orthorhombic ZrCoSi in Pnma by r²SCAN+rVV10 (remark: the magnetic order is undecided) -> magnetic moment 0.27 Bohr magnetons per atom
hexagonal Ru$_3$Ir(20$\bar{2}$1) surface in P6$_3$/mmc by DFT (r2SCAN) -> work function φ 5.06 eV
orthorhombic GaAs$_3$O$_6$(010) surface in Cmc2$_1$ by the study of adsorption in HSE06 (starting from r²SCAN+U's structures) -> ΔE$_{ads}$(CO) at the HSE06 level -0.09 eV
hexagonal KV$_3$Si$_2$O$_9$(0001) surface in P6$_3$/mmc by r²SCAN+U -> E$_{ads}$(H) on an anion -0.37 eV
monoclinic Nb$_6$C$_5$ by DFT (PBEsol) -> compression modulus 258 GPa
D022 NbPd$_3$(112) surface by DFT (r2SCAN) -> γ$_{surf}$ 1.94 J/m²
tetragonal Cu$_5$Sn$_7$(112) surface in I4mm by DFT (r2SCAN) -> γ$_{surf}$ 0.50 J/m²
Al2Ge2O7 in C2/c by DFT (r2SCAN) -> r2SCAN-calculated ε$_{inf}$ 2.96